r2SCAN meta-GGA predicts that Cl trapped at a vacancy of Nb in Nb4N3 (I4/mmm) (the lowest of the inequivalent Nb sites) (remark: not checked against measurements) has a log10 of the vacancies per host atom needed to trap half of the Cl (100 °C) of -38.5, a log10 of the vacancies per host atom needed to trap half of the Cl (400 °C) of -21.8 and a log10 of the vacancies per host atom needed to trap half of the Cl (800 °C) of -14.0.